Q: What does DFT (r2SCAN) give for Y3PSe2 (P-3m1) (in the Y3PS2 lattice)?
A: The resistivity from phonons at 300 K (in the basal plane) is 18.16 μΩ cm, the resistivity from phonons at 300 K (along c) is 16.60 μΩ cm, the electron-phonon coupling constant λ is 0.393 and the electrons' mean free path at 300 K is 7.757 nm.

Task: estimate the DFT (r2SCAN) result for AgCu2Al (I4/mmm).
Answer: resistivity from phonons at 300 K (in the basal plane) 4.748 μΩ cm, resistivity from phonons at 300 K (along c) 5.701 μΩ cm, electron-phonon coupling constant λ 0.343 and electrons' mean free path at 300 K 16.05 nm

Q: What does DFT (r2SCAN) give for Sr2LaCu (P4mm) (in the Ca2LaCu lattice) (remark: doubtful)?
A: The resistivity from phonons at 300 K (in the basal plane) is 156.2 μΩ cm, the resistivity from phonons at 300 K (along c) is 197.7 μΩ cm, the electron-phonon coupling constant λ is 1.177 and the electrons' mean free path at 300 K is 1.173 nm.

Q: What does DFT (r2SCAN) give for ZrTaSi (P-62m) (on the lattice of ZrMoSi) (remark: doubtful)?
A: The resistivity from phonons at 300 K (in the basal plane) is 580.6 μΩ cm, the resistivity from phonons at 300 K (along c) is 284.6 μΩ cm, the electron-phonon coupling constant λ is 3.140 and the electrons' mean free path at 300 K is 0.748 nm.

Q: What does DFT (r2SCAN) give for NbSi2C3 (I-4m2) (remark: doubtful)?
A: The resistivity from phonons at 300 K (in the basal plane) is 107.2 μΩ cm, the resistivity from phonons at 300 K (along c) is 304.0 μΩ cm, the electron-phonon coupling constant λ is 1.322 and the electrons' mean free path at 300 K is 1.444 nm.

Q: What does DFT (r2SCAN) give for Nb2WMo2 (I4/mmm)?
A: The resistivity from phonons at 300 K (in the basal plane) is 4.934 μΩ cm, the resistivity from phonons at 300 K (along c) is 6.562 μΩ cm, the electron-phonon coupling constant λ is 0.286 and the electrons' mean free path at 300 K is 15.60 nm.

Task: estimate the DFT (r2SCAN) result for Zn5AuCu2 (I4/mmm) (remark: doubtful).
Answer: resistivity from phonons at 300 K (in the basal plane) 5.561 μΩ cm, electron-phonon coupling constant λ 0.358 and electrons' mean free path at 300 K 16.61 nm

Task: estimate the DFT (r2SCAN) result for Sc3ZrAs2 (P-4m2) (in the Sc3ZrSb2 lattice).
Answer: resistivity from phonons at 300 K (in the basal plane) 67.93 μΩ cm, resistivity from phonons at 300 K (along c) 234.3 μΩ cm, electron-phonon coupling constant λ 0.500 and electrons' mean free path at 300 K 2.739 nm

Task: estimate the DFT-PBEsol result for NbPd3 (P63/mmc).
Answer: resistivity from phonons at 300 K (in the basal plane) 19.80 μΩ cm, resistivity from phonons at 300 K (along c) 40.54 μΩ cm, electron-phonon coupling constant λ 0.367 and electrons' mean free path at 300 K 9.237 nm

Q: What does DFT (r2SCAN) give for HfZrCN (P-6m2)?
A: The resistivity from phonons at 300 K (in the basal plane) is 43.50 μΩ cm, the resistivity from phonons at 300 K (along c) is 25.20 μΩ cm, the electron-phonon coupling constant λ is 0.527 and the electrons' mean free path at 300 K is 5.786 nm.

Q: What does DFT (r2SCAN) give for Ti4CdC2P (P-6m2) (in the Ti4InC2P lattice)?
A: The resistivity from phonons at 300 K (in the basal plane) is 20.26 μΩ cm, the resistivity from phonons at 300 K (along c) is 210.0 μΩ cm, the electron-phonon coupling constant λ is 0.367 and the electrons' mean free path at 300 K is 5.009 nm.

Q: What does DFT (r2SCAN) give for SrMgTaPt2 (I-4m2)?
A: The resistivity from phonons at 300 K (in the basal plane) is 148.5 μΩ cm, the resistivity from phonons at 300 K (along c) is 201.9 μΩ cm, the electron-phonon coupling constant λ is 1.192 and the electrons' mean free path at 300 K is 1.629 nm.

Task: estimate the DFT (r2SCAN) result for ordered Mg0.75Cd0.125Zn0.125 (I4/mmm).
Answer: resistivity from phonons at 300 K (in the basal plane) 5.380 μΩ cm, resistivity from phonons at 300 K (along c) 5.394 μΩ cm, electron-phonon coupling constant λ 0.342 and electrons' mean free path at 300 K 17.67 nm

Q: What does DFT (r2SCAN) give for RuRh3 (I4/mmm)?
A: The resistivity from phonons at 300 K (in the basal plane) is 7.482 μΩ cm, the resistivity from phonons at 300 K (along c) is 8.843 μΩ cm, the electron-phonon coupling constant λ is 0.522 and the electrons' mean free path at 300 K is 5.661 nm.

Q: What does DFT-PBEsol give for Sc3Rh2Pt (P4/mmm)?
A: The resistivity from phonons at 300 K (in the basal plane) is 10.41 μΩ cm, the resistivity from phonons at 300 K (along c) is 6.640 μΩ cm, the electron-phonon coupling constant λ is 0.209 and the electrons' mean free path at 300 K is 15.36 nm.

Task: estimate the DFT (r2SCAN) result for ordered Ba0.75Ca0.25 (P4/mmm) (in the Ba3Sr lattice) (remark: doubtful).
Answer: resistivity from phonons at 300 K (in the basal plane) 118.5 μΩ cm, resistivity from phonons at 300 K (along c) 147.5 μΩ cm, electron-phonon coupling constant λ 0.385 and electrons' mean free path at 300 K 3.642 nm

Task: estimate the DFT (r2SCAN) result for Ca3Au2 (P-3m1).
Answer: resistivity from phonons at 300 K (in the basal plane) 33.04 μΩ cm, resistivity from phonons at 300 K (along c) 24.71 μΩ cm, electron-phonon coupling constant λ 0.339 and electrons' mean free path at 300 K 8.097 nm

Q: What does DFT-PBEsol give for PdPtSb2 (P-3m1)?
A: The resistivity from phonons at 300 K (in the basal plane) is 15.93 μΩ cm, the resistivity from phonons at 300 K (along c) is 21.24 μΩ cm, the electron-phonon coupling constant λ is 0.627 and the electrons' mean free path at 300 K is 6.731 nm.

Task: estimate the DFT (r2SCAN) result for Pd2AuSn2 (P3m1).
Answer: resistivity from phonons at 300 K (in the basal plane) 24.15 μΩ cm, resistivity from phonons at 300 K (along c) 46.84 μΩ cm, electron-phonon coupling constant λ 0.953 and electrons' mean free path at 300 K 6.799 nm

Task: estimate the DFT-PBEsol result for La2Pt (I4/mcm) (in the La2Ni lattice).
Answer: resistivity from phonons at 300 K (in the basal plane) 112.6 μΩ cm, resistivity from phonons at 300 K (along c) 66.67 μΩ cm, electron-phonon coupling constant λ 1.069 and electrons' mean free path at 300 K 1.737 nm

Q: What does DFT (r2SCAN) give for MoPdGa (P-6m2)?
A: The resistivity from phonons at 300 K (in the basal plane) is 53.96 μΩ cm, the resistivity from phonons at 300 K (along c) is 53.97 μΩ cm, the electron-phonon coupling constant λ is 1.082 and the electrons' mean free path at 300 K is 2.155 nm.

Q: What does DFT-PBEsol give for SrCaAuGa (R3m) (in the SrCaRhGa lattice)?
A: The resistivity from phonons at 300 K (in the basal plane) is 44.44 μΩ cm, the resistivity from phonons at 300 K (along c) is 79.99 μΩ cm, the electron-phonon coupling constant λ is 0.680 and the electrons' mean free path at 300 K is 3.374 nm.

Q: What does DFT (r2SCAN) give for ZrPd5Ga (P4/mmm)?
A: The resistivity from phonons at 300 K (in the basal plane) is 5.729 μΩ cm, the resistivity from phonons at 300 K (along c) is 8.617 μΩ cm, the electron-phonon coupling constant λ is 0.089 and the electrons' mean free path at 300 K is 40.62 nm.

Q: What does DFT (r2SCAN) give for BaZn2 (P6/mmm)?
A: The resistivity from phonons at 300 K (in the basal plane) is 31.71 μΩ cm, the resistivity from phonons at 300 K (along c) is 35.64 μΩ cm, the electron-phonon coupling constant λ is 0.587 and the electrons' mean free path at 300 K is 5.135 nm.